First-principles data

Co at the Σ5 [001] symmetric tilt grain boundary with (310) boundary plane in fcc Ir, sitting substitutionally on Ir positions, solute excess counted as 4.28 solute atoms per nm²
functional: DFT (LDA)
remark: the solute's site lies off the boundary plane
magnetic moment of the Co solute: 0.91 μB